r2SCAN gives the Y₅NiS₄ (101) surface (C2/m, No. 12) (remark: on (101), next to Ni and Y) an energy of dissociatively adsorbed NH₃ with adjacent fragments, using the r²SCAN functional of -2.12 eV.
r2SCAN predicts that the Mo₆Fe₃NiN₂ (110) surface (P2₁, No. 4) (remark: on the FeNi side of (110), next to Fe and Mo) has an energy of dissociatively adsorbed NH₃ with adjacent fragments, using the r²SCAN functional of -1.83 eV.
r2SCAN predicts that the InMo₃Te₃ (101̄0) surface (P6₃/m, No. 176) (remark: on (10−10), next to In) has an energy of dissociatively adsorbed NH₃ with adjacent fragments, using the r²SCAN functional of 0.90 eV.
r2SCAN predicts that the Hf₂Cu₂Ga₃ (112) surface (Cmcm, No. 63) (remark: on (112), next to Cu and Hf) has an energy of dissociatively adsorbed NH₃ with adjacent fragments, using the r²SCAN functional of -1.88 eV.
r2SCAN gives the Hf₄NbN₄ (001) surface (I4/m, No. 87) (remark: on (001), next to Hf) an energy of dissociatively adsorbed NH₃ with adjacent fragments, using the r²SCAN functional of -2.40 eV.
r2SCAN gives the (100) surface of Eu3CdO (Pm-3m) (remark: on the Eu2O side of (100), N next to Eu, H to O) an energy of dissociatively adsorbed NH₃ with adjacent fragments, using the r²SCAN functional of 0.09 eV.
r2SCAN predicts that the (001) surface of LuPb2 (I4/mmm) (remark: on (001), next to Lu) has an energy of dissociatively adsorbed NH₃ with adjacent fragments, using the r²SCAN functional of 0.09 eV.
r2SCAN gives the Y₂Zn₇Al (112) surface (P4̄m2, No. 115) (remark: on (112), next to Y and Zn) an energy of dissociatively adsorbed NH₃ with adjacent fragments, using the r²SCAN functional of -1.51 eV.
r2SCAN predicts that the ordered Ta₀.₅Nb₀.₅C (101̄4) surface (R3̄m, No. 166) (remark: on (10−14), N next to Ta, H to C) has an energy of dissociatively adsorbed NH₃ with adjacent fragments, using the r²SCAN functional of 0.00 eV.
r2SCAN gives the TiNb₄C₄ (001) surface (I4/m, No. 87) (remark: on (001), N next to Nb, H to Nb and Ti) an energy of dissociatively adsorbed NH₃ with adjacent fragments, using the r²SCAN functional of -1.66 eV.
r2SCAN gives the (0001) surface of In6Al7 (R-3m) (remark: on the first side of (0001), next to Al) an energy of dissociatively adsorbed NH₃ with adjacent fragments, using the r²SCAN functional of 0.01 eV.
r2SCAN predicts that the TiZnAl₂ (111) surface (P4/mmm, No. 123) (remark: on (111), next to Al and Ti) has an energy of dissociatively adsorbed NH₃ with adjacent fragments, using the r²SCAN functional of -1.45 eV.